Compound; Symmetry; System; Method; Remark; Result
tetragonal Be₂Mg₂OTe₃; P4̄m2; -; HSE06; -; lowest zone-centre optic mode frequency (negative when imaginary) -542.0 cm-1
tetragonal MgNi₂Al; P4/mmm; -; r²SCAN; -; atomic volume 13 Å³/atom
trigonal Mg₄Zn₂S₃Se₃; P3m1; -; MACE-MPA-0 (machine-learned potential); without LO-TO splitting; highest Γ-point phonon frequency 349 cm-1
orthorhombic ScCoIr₂B₂; Cccm; (010) plane strained biaxially by +1%; r²SCAN; without LO-TO splitting; highest Γ-point phonon frequency 808 cm-1
orthorhombic Ta₃Co₅; Cmmm; -; PBEsol; -; atomic volume 13 Å³/atom
rhombohedral TiW₆; R3̄m; -; PBEsol; without LO-TO splitting; highest Γ-point phonon frequency 295 cm-1
orthorhombic ordered Sn₀.₄Si₀.₅Ge₀.₁; Imm2; -; SevenNet-l3i5 (machine-learned potential); -; ΔH_f 0.1 eV atom⁻¹
rhombohedral Be₃Zn₂O₅; R3m; -; vdW-DF2; -; orientationally averaged effective hole mass (harmonic average) 1.459 m₀
tetragonal ErNbSi; P4/nmm; -; PBEsol; -; ΔH_f -0.6 eV atom⁻¹
Li3YAs2; P-3m1; -; PBEsol; -; bulk modulus K 58 GPa
tetragonal HfNiSi; I4/mmm; -; TM; doubtful: it includes the strain energy of another functional's geometry; ΔH_f -0.9 eV atom⁻¹
antiperovskite Mg₃NBi; -; -; LDA; -; lowest zone-centre optic mode frequency (negative when imaginary) 143.5 cm-1
Cd2Mg5O7; R3m; -; MACE-MPA-0+D3(BJ) (machine-learned potential); -; "shear modulus (VRH average) 34.44 GPa; Young's modulus E in the Hill approximation 93.19 GPa; elastic stiffness c11 162.9 GPa; elastic stiffness c12 73.63 GPa; elastic stiffness c13 68.35 GPa; elastic stiffness c33 209.0 GPa"
tetragonal MnZnSn; P4/nmm; -; SevenNet-0 (machine-learned potential); not the ground state; lowest zone-centre optic mode frequency (negative when imaginary) 75.84 cm-1
orthorhombic Al₃PAs₂; Imm2; (001) plane strained biaxially by -1.5%; TASK; -; computed energy band gap 2.2 eV
orthorhombic Ba₂CuSe₃; Immm; -; mBEEF; -; atomic volume 31 Å³/atom
In3Ga3As2Sb4; Pmm2; -; PBEsol; -; ΔH_f -0.1 eV atom⁻¹
monoclinic GaAlS₂Se; Cm; (100) plane strained biaxially by -0.5%; SG4; without LO-TO splitting; highest Γ-point phonon frequency 490 cm-1
Ti3Ir2Ga3; P-62m; -; BLYP; -; density of states within about 0.2 eV of the Fermi energy 0.494 states/eV per atom
cubic TiAgCu₄; F4̄3m; -; r²SCAN-L; -; ΔH_f 0.0 eV atom⁻¹
orthorhombic La₂NiPdMn₂Ge₄; C222; -; MACE-MPA-0 (machine-learned potential); -; bulk modulus K 88 GPa
rhombohedral Sc₄Ga₃N₇; R3̄m; -; r²SCAN; -; CBM effective mass 0.35 m₀
orthorhombic ordered Zr₀.₂₅Hf₀.₇₅C; Pmmm; lattice fixed to that of ZrNb₃C₄; HSE06; -; computed energy band gap 0.0 eV
In2Al3P4As; Imm2; -; PET-OMat-S+D3(BJ) (machine-learned potential); -; ΔH_f -0.4 eV atom⁻¹
Sc2RuCu2; I4/mmm; -; HSE06; -; ΔH_f -0.5 eV atom⁻¹
ScAlN2; Pmc21; +1.5% uniaxial strain along [010], other dimensions held; HSE06; -; computed minimum direct energy gap 3.300 eV
Hf2N2O; I4/mmm; -; vdW-DF3-opt1; -; computed energy band gap 2.0 eV
trigonal CaTiTeO₆; P312; -; SevenNet-0 (machine-learned potential); -; atomic volume 13 Å³/atom
cubic RhBiS; P2₁3; -; PET-OMat-S+D3(BJ) (machine-learned potential); -; ω_max(Γ) of the simulation cell 310.9 cm-1
cubic potassium metatantalate; -; sheared by +2.4% between the [001] and [110] axes; PET-OMat-S (machine-learned potential); -; lowest zone-centre optic mode frequency (negative when imaginary) -46.18 cm-1
trigonal Ga₄N₃As; P3m1; under uniaxial strain of +3% in the [11̄00] direction; PET-MAD-S 1.6 (machine-learned potential); -; atomic volume 14 Å³/atom
rhombohedral CaScSeS; R3m; -; HSE12s; -; "density of states within about 0.2 eV of the Fermi energy 0.369 states/eV per atom; average Fermi velocity 5.663 10⁵ m/s"